Crystal, Space group, Method, Remark, Calculated maximum bandgap in the neighbourhood of the Fermi energy [eV], Calculated energy of the lowest unoccupied state relative to the highest occupied state [eV], lab value
La₂FeAlO₆, "C2/m, No. 12", SOGGA, not the ground state, 0.389, 0.389, -
1T-platinum disulfide, -, HSE06, -, 1.349, 1.349, band gap 0.95 eV